DFT results

ordered Cd0.5Zn0.5S0.5Se0.5(100) surface (space group Pmn21), 4.0 Å film | HSE | surface energy 0.28 J/m2
PbClBr (space group Pnma), (110) surface, 7.8 Å film | LDA (remark: doubtful: it includes the strain energy of another functional's geometry) | surface energy 0.27 J/m2
HfZrSn(10-10) surface (space group P-62m), 20.0 Å film | HSE (remark: doubtful: it includes the strain energy of another functional's geometry) | surface energy 1.97 J/m2
CrPtNi3(100) surface (space group C2/m), 12.7 Å film | GGA-PBEsol | surface energy 2.39 J/m2
BaSrCrO4(100) surface (space group P21/m), 11.1 Å film | SevenNet-0 (machine-learned potential) | surface energy 0.55 J/m2
SrCa5Se6(010) surface (space group C2/m), 18.9 Å film | PET-OMat-S+D3(BJ) (machine-learned potential) | surface energy 1.06 J/m2
MgCN2(010) surface (space group Pnma), 6.5 Å film | LDA (remark: doubtful: it includes the strain energy of another functional's geometry) | surface energy 0.91 J/m2
LaRuGe (space group P4/nmm), (100) surface, 17.2 Å film | r²SCAN | surface energy 1.19 J/m2
TiW3(0001) surface (space group R-3m), 3.7 Å film | r²SCAN | surface energy 3.19 J/m2
Zr2TiAl3(10-10) surface (space group P63/mmc), 4.7 Å film | r2SCAN+SOC (remark: doubtful: it includes the strain energy of another functional's geometry) | surface energy 1.70 J/m2
NbReS2Te2 (space group Imm2), (110) surface, 5.1 Å film | GGA-PBEsol | surface energy 0.62 J/m2
IrAgGe2(100) surface (space group Pmn21), 3.7 Å film | r²SCAN (remark: doubtful: it includes the strain energy of another functional's geometry) | surface energy 0.92 J/m2
TaNb2C3(100) surface (space group P4/nmm), 9.4 Å film | r²SCAN | surface energy 3.23 J/m2
FeRh2Al3(110) surface (space group P4/mmm), 8.3 Å film | SevenNet-0 (machine-learned potential) | surface energy 1.83 J/m2
LaPtGe2 (space group Cmcm), (001) surface, 4.4 Å film | HSE (remark: doubtful: it includes the strain energy of another functional's geometry) | surface energy 1.14 J/m2
Mo3Al2C (space group P4132), (001) surface, 6.8 Å film | rMS-RPBEl (remark: doubtful: it includes the strain energy of another functional's geometry) | surface energy 2.45 J/m2
HfCoGe(100) surface (space group Pnma), 6.4 Å film | MACE-MPA-0 (machine-learned potential) | surface energy 2.16 J/m2
PdAuIn2(110) surface (space group P4/mmm), 9.4 Å film | PET-OMAD-S (machine-learned potential) | surface energy 0.59 J/m2
Sr2Pt2InSn3(010) surface (space group Cm), 11.1 Å film | r²SCAN | surface energy 0.91 J/m2
PuOsB4(010) surface (space group Cmmm), 14.1 Å film | LDA (remark: not the ground state) | surface energy 3.14 J/m2
W3Cr2(101) surface (space group P4/mmm), 11.9 Å film | GGA-PBEsol | surface energy 3.90 J/m2
CaRu2CP(100) surface (space group Cmcm), 3.8 Å film | PET-OMat-S (machine-learned potential) | surface energy 1.48 J/m2
ZnGeN2 (space group I-42d), (110) surface, 6.4 Å film | MACE-MPA-0 (machine-learned potential) | surface energy 1.62 J/m2
KHSe3(100) surface (space group P-1), 6.3 Å film | GGA-PBEsol | surface energy 0.19 J/m2